AuAg3In2 (space group P-6m2), +2.4% biaxial strain in the (0001) plane by PBEsol → perpendicular strain ε_⊥ along the (0001) normal -1.262 %
WMoSe2Te2 (space group P-6m2, No. 187), -0.75% biaxial strain in the (0001) plane by r2SCAN+D3(BJ) → perpendicular strain ε_⊥ along the (0001) normal 0.347 %
Nb3N2 (space group R-3m, No. 166), +2% biaxial strain in the (0001) plane by PBE → perpendicular strain ε_⊥ along the (0001) normal -1.788 %
Ge3BiGaTe6 (space group R3m, No. 160), +1.2% biaxial strain in the (0001) plane by rev-vdW-DF2 → perpendicular strain ε_⊥ along the (0001) normal -1.471 %